a free-standing (111) film of 2 cation layers cut from polar orthorhombic (Pca21) Hf0.5Zr0.5O2, polar axis c, Hf and Zr in alternate planes, with 4 H2O taken up on each face and 1 × (H⁺ taken off on the positive face and H⁺ added on the negative face) per 45 Å² cell
functional: r2SCAN+rVV10
remark: not checked against measurements
change from the bulk in the spacing between cation layers 1 and 2 (counted from the polarization's positive face): -0.1 %

unsupported w-ZnO(0001) film (P6_3mc, 6 cation layers), 2×2 slab, positive and negative faces covered with OH⁻ and H⁺, respectively, at 2 per 36 Å² each
functional: r2SCAN+rVV10
remark: not checked against measurements
change from the bulk in the spacing between cation layers 1 and 2 (counted from the polarization's positive face): 0.9 %
change from the bulk in the spacing between cation layers 2 and 3 (counted from the polarization's positive face): 0.1 %
change from the bulk in the spacing between cation layers 3 and 4 (counted from the polarization's positive face): 0.4 %
change from the bulk in the spacing between cation layers 4 and 5 (counted from the polarization's positive face): 0.3 %
change from the bulk in the spacing between cation layers 5 and 6 (counted from the polarization's positive face): 0.6 %